Simulation summary

DFT (r2SCAN) predicts that Cd substituting for Ti at the (11-21)[1-100] symmetric tilt grain boundary in hcp Ti (one Cd atom per 0.25 nm² of boundary, pulled along its normal at 0 K with the lateral lattice held, 36-site bicrystal 5.1 Å across at its narrowest with boundaries 13 Å apart, strain counted from the clean bicrystal's length) (remark: a lower structure of the boundary may exist; the cell's two boundaries interact; the boundary hardly binds this guest, so it's unlikely to reach this coverage; a lower magnetic state may have been missed) has a bond length of the Ti–Ti neighbors most stretched under load at peak stress of 4.18 angstrom, a largest empty-sphere radius at the maximum stress, measured to nuclear centers of 2.2 angstrom and a greatest lateral slip between neighboring atoms at the critical strain (peak stress) of 0.8 angstrom.